Task: estimate the r2SCAN+rVV10 result for Tl3SbSe3 (P213).
Answer: CBM effective mass 0.64 m_e

Task: estimate the r2SCAN shifted to the HSE06 gap result for ordered Rb0.25Na0.5Li0.25F (Cmcm).
Answer: refractive index n (λ → ∞) 1.38, optical dielectric constant 1.90, refractive index at 589 nm 1.38, long-wavelength Δn 0.005, birefringence value (Δn) at λ = 589 nm 0.005 and Abbe number (νd) 100

Task: estimate the r²SCAN result for Rb2(HF)(BF4)F (Cm).
Answer: average Bader volume per Rb atom 25.9 Å³, average Bader volume per B atom 1.0 Å³, average Bader volume per H atom 0.9 Å³ and average Bader volume per F atom 16.5 Å³

Task: estimate the r²SCAN result for Y2CoSi3 (P6/mmm).
Answer: N_4d(EF) of Y in states/(eV·Y atom) 0.54, N_3d(EF) of Co in states/(eV·Co atom) 0.97 and N_3p(EF) of Si in states/(eV·Si atom) 0.19

Task: estimate the r²SCAN result for Co4Ni5 (I4/mmm).
Answer: C11 379 GPa, C12 85.6 GPa, C13 198 GPa, C33 260 GPa, C44 156 GPa and C66 56.3 GPa

Q: What does r²SCAN give for Cu2NiTi3S8 (R-3m)?
A: The average Bader volume per Cu atom is 13.3 Å³, the average Bader volume per Ni atom is 10.3 Å³, the average Bader volume per Ti atom is 8.9 Å³ and the average Bader volume per S atom is 22.7 Å³.

Q: What does r2SCAN+rVV10 give for HgBiSb (I4mm)?
A: The N_5d(EF) of Hg in states/(eV·Hg atom) is 0.005, the N_6s(EF) of Bi in states/(eV·Bi atom) is 0.037, the N_6p(EF) of Bi in states/(eV·Bi atom) is 0.37, the N_5s(EF) of Sb in states/(eV·Sb atom) is 0.042 and the N_5p(EF) of Sb in states/(eV·Sb atom) is 0.46.

Task: estimate the r2SCAN+rVV10 result for Ca4AsSe2Cl (I4/mmm).
Answer: conduction-band density-of-states effective mass 0.82 m_e, electron effective density of states (Nc) at room temperature 1.8e+19 per cm³, ΔE to next CB 0.00 eV, valence-band hole effective mass 0.77 m_e, mh* (DOS) 1.6 m_e and Nv at room temperature 5.1e+19 per cm³

Task: estimate the r²SCAN result for Ca3Sn2N2 (I4/mmm).
Answer: average Bader volume per Ca atom 13.3 Å³, average Bader volume per Sn atom 32.7 Å³ and average Bader volume per N atom 17.4 Å³

Task: estimate the r²SCAN result for Y2Pt3Al9 (C2/c).
Answer: cell volume per atom 16.8 Å^3/atom

Task: estimate the r²SCAN result for TlPb2TaO6 (C2/m).
Answer: CBM effective mass 0.34 m_e

Task: estimate the r²SCAN result for La3Mn2Sn7 (Cmmm).
Answer: absolute local spin moment on Mn including SOC 3.54 μ_B